r2SCAN+rVV10//rev-vdW-DF2 run on SiH3Cl adsorbed on Si-terminated tetragonal MoSi2(112) precovered with 3.6 (Cp) per nm², 1.65 nm² cell (remark: the same calculation in rev-vdW-DF2 missed its lab check on clean surfaces; the search may have missed a lower arrangement of the layer) finished: adsorption energy E_ads (negative = bound) = -0.32 eV
rev-vdW-DF2 run on N2 on CH2CHCH2-precovered Rh(111) (3.0 CH2CHCH2/nm²), 1.01 nm² cell (remark: this method missed its lab check on clean surfaces) finished: adsorption energy E_ads (negative = bound) = -0.59 eV, ΔΔE_ads vs. clean surface (positive = weaker binding) = 0.05 eV
optB88-vdW//rev-vdW-DF2 run on CH3OH/Ir(111) precovered with hfac at a density of 1.9 nm⁻², 1.61 nm² cell, hfac: hexafluoroacetylacetonate (remark: the same calculation in rev-vdW-DF2 missed its lab check on clean surfaces) finished: adsorption energy E_ads (negative = bound) = -1.00 eV
RPBE//rev-vdW-DF2 run on WOF4_ad on the Si termination of tetragonal WSi2(112) already bearing O adatoms at an areal density of 12.9 nm⁻², 1.24 nm² cell (remark: the same calculation in rev-vdW-DF2 missed its lab check on clean surfaces; the surface itself rearranges; it may split as it lands; may include a further rebuilding of the surface) finished: adsorption energy E_ads (negative = bound) = 0.20 eV, ΔΔE_ads vs. clean surface (positive = weaker binding) = 0.22 eV
rev-vdW-DF2 run on SiI2 adsorbed on Ni-terminated δ-Ni2Si(100) (axes b < a < c) precovered with 13.4 Si per nm², 1.05 nm² cell (remark: this method missed its lab check on clean surfaces; the surface itself rearranges) finished: adsorption energy E_ads (negative = bound) = -2.31 eV
rev-vdW-DF2 run on N2H4 on Cl-precovered Mo(321) (7.2 Cl/nm²), 1.11 nm² cell (remark: this method missed its lab check on clean surfaces) finished: adsorption energy E_ads (negative = bound) = -1.79 eV, ΔΔE_ads vs. clean surface (positive = weaker binding) = 0.08 eV
rev-vdW-DF2 run on H2 adsorbed on Al/Rh-terminated RhAl(110) precovered with 3.0 N(CH3)2 per nm², 1.01 nm² cell (remark: this method missed its lab check on clean surfaces; it may split as it lands) finished: adsorption energy E_ads (negative = bound) = -0.30 eV, ΔΔE_ads vs. clean surface (positive = weaker binding) = 0.22 eV
optB88-vdW//rev-vdW-DF2 run on atomic Cl adsorbed on Si-terminated PtSi(011) (axes b < a < c) precovered with 6.3 Cl per nm², 1.58 nm² cell (remark: the same calculation in rev-vdW-DF2 missed its lab check on clean surfaces; the layer rearranges into a higher form than its reference, and a lower one may exist) finished: adsorption energy E_ads (negative = bound) = -2.50 eV, ΔΔE_ads vs. clean surface (positive = weaker binding) = 1.28 eV
RPBE-D3//r2SCAN+rVV10 run on OH adsorbed on hydroxylated tetragonal SrTiO3(001), SrO-ended, with 3.3 OH that bridge two Sr and 3.3 lattice OH per nm², coverage 0.83 per nm², intact (remark: not checked against measurements; the real surface's reconstruction is left out; the surface is metastable, as it has a lower form) finished: adsorption energy (negative if bound) = -1.45 eV
r2SCAN+rVV10//rev-vdW-DF2 run on Al(CH3)2Cl* on Al/Co-terminated CoAl(110) precovered with 3.3 PF3/nm², 0.91 nm² cell (remark: the same calculation in rev-vdW-DF2 missed its lab check on clean surfaces; an adsorbate has partly split; the slab's lower magnetic state isn't used) finished: adsorption energy E_ads (negative = bound) = -1.66 eV
RPBE//rev-vdW-DF2 run on H2 adsorbed on Si-terminated MnP-type RhSi(011) (axes b < a < c) precovered with 12.6 Si per nm², 1.58 nm² cell (remark: the same calculation in rev-vdW-DF2 missed its lab check on clean surfaces; the search may have missed a lower arrangement of the layer) finished: adsorption energy E_ads (negative = bound) = 0.02 eV, ΔΔE_ads vs. clean surface (positive = weaker binding) = 0.01 eV
r2SCAN+rVV10//rev-vdW-DF2 run on SiO on Mo3Si(110) with Si termination and an O precoverage of 11.8 per nm², 1.35 nm² cell (remark: the same calculation in rev-vdW-DF2 missed its lab check on clean surfaces; the surface itself rearranges; the layer rearranges into a higher form than its reference, and a lower one may exist; the layer has a lower arrangement that the search missed) finished: adsorption energy E_ads (negative = bound) = -2.72 eV, ΔΔE_ads vs. clean surface (positive = weaker binding) = 0.39 eV